First-principles data

Co2PdPt5 (space group I4/mmm)
functional: PBEsol+SOC
net magnetization: 0.71 Bohr magnetons per atom

monoclinic TiSc4O8 (space group C2/m, #12), +1.5% (010) biaxial strain
functional: r²SCAN-L
theoretical direct band gap: 3.020 eV